Simulation summary

We ran DFT-r2SCAN on NaNiF3 (space group Cmcm) and found that its density is 4.22 g/cm^3, its energy above the lowest-energy combination of other phases is 14 meV per atom and its E_coh per atom is 4.23 eV per atom.
We ran DFT-r2SCAN on LiPd2Be15 (space group P-6m2) and found that its density is 3.60 g/cm^3, its energy above the lowest-energy combination of other phases is 30 meV per atom, its E_coh per atom is 3.89 eV per atom and its N(E_F) is 0.14 per eV per atom.
We ran DFT-r2SCAN on NaI (sodium iodide) (space group P6_3/mmc) and found that its density is 3.03 g/cm^3, its energy above the lowest-energy combination of other phases is 52 meV per atom and its E_coh per atom is 2.60 eV per atom. Measurements on NaI (Fm-3m) find a density of 3.67 g/cm³ (undoped) and a cohesive energy of 120.8 kcal/mol, or 2.619 eV per atom (298 K).
We ran r2SCAN+rVV10 on TlBi (space group Pmma) and found that its density is 10.91 g/cm^3, its energy above the lowest-energy combination of other phases is 26 meV per atom, its E_coh per atom is 2.44 eV per atom and its N(E_F) is 0.36 per eV per atom.
When Li2GaC3 (space group P-3m1) is calculated with DFT-r2SCAN, the density is 2.87 g/cm^3, the energy above the lowest-energy combination of other phases is 95 meV per atom, the E_coh per atom is 4.88 eV per atom and the N(E_F) is 0.22 per eV per atom.
When Cr3Si4 (space group I4/mmm) is calculated with DFT-r2SCAN, the density is 5.49 g/cm^3, the energy above the lowest-energy combination of other phases is 64 meV per atom, the E_coh per atom is 4.35 eV per atom and the N(E_F) is 0.36 per eV per atom.
We ran r2SCAN+rVV10 on Hg5SeS4 (space group P3m1) and found that its density is 7.65 g/cm^3, its energy above the lowest-energy combination of other phases is 45 meV per atom, its E_coh per atom is 2.07 eV per atom and its N(E_F) is 0.01 per eV per atom.
When SnTe (tin(II) telluride) (space group P6_3mc) is calculated with r2SCAN+rVV10, the density is 5.09 g/cm^3, the energy above the lowest-energy combination of other phases is 196 meV per atom and the E_coh per atom is 3.04 eV per atom. Measurements on SnTe (Fm-3m) find a density of 6.15 g/cm³ (solid at the melting point) and a cohesive energy of 568 kJ/mol, or 2.94 eV per atom (heats of formation).
When CaZrTa2O2N4 (space group P1) is calculated with DFT-r2SCAN, the density is 7.82 g/cm^3, the energy above the lowest-energy combination of other phases is 63 meV per atom and the E_coh per atom is 6.91 eV per atom.
We ran DFT-r2SCAN on ordered Ga0.75Al0.25N (space group Pmn2_1) and found that its density is 5.45 g/cm^3, its energy above the lowest-energy combination of other phases is 2 meV per atom and its E_coh per atom is 4.80 eV per atom.
We ran DFT-r2SCAN on LiAlH4 (lithium aluminium hydride) (space group Cmmm) and found that its density is 1.22 g/cm^3, its energy above the lowest-energy combination of other phases is 9 meV per atom and its E_coh per atom is 2.64 eV per atom. Measurements on LiAlH4 (P21/c) find a cohesive energy of 1472.7 kJ/mol (standard enthalpy of atomisation at 298 K). Measurements on LiAlH4 (phase not stated) find a density of 0.917 g/cm³ (298 K, monoclinic).
We ran DFT-r2SCAN on LuRh2In (space group Fm-3m) and found that its density is 11.89 g/cm^3, its energy above the lowest-energy combination of other phases is 8 meV per atom, its E_coh per atom is 5.28 eV per atom and its N(E_F) is 0.22 per eV per atom.
We ran DFT-r2SCAN on Cu3GaS4 (space group P222_1) and found that its density is 4.50 g/cm^3, its energy above the lowest-energy combination of other phases is 11 meV per atom, its E_coh per atom is 3.80 eV per atom and its N(E_F) is 0.56 per eV per atom.
When MoN (molybdenum mononitride) (space group P-6m2) is calculated with DFT-r2SCAN, the density is 9.11 g/cm^3, the energy above the lowest-energy combination of other phases is 68 meV per atom, the E_coh per atom is 5.69 eV per atom and the N(E_F) is 0.43 per eV per atom. When MoN (hexagonal) is measured, the density is 9.18 g/cm³ (theoretical density).
When Li2AgBi (space group F-43m) is calculated with DFT-r2SCAN, the density is 7.01 g/cm^3, the energy above the lowest-energy combination of other phases is 31 meV per atom, the E_coh per atom is 2.47 eV per atom and the N(E_F) is 0.01 per eV per atom.
When Li2CuSi (space group F-43m) is calculated with DFT-r2SCAN, the density is 3.58 g/cm^3, the energy above the lowest-energy combination of other phases is -15 meV per atom, the E_coh per atom is 3.21 eV per atom and the N(E_F) is 0.25 per eV per atom.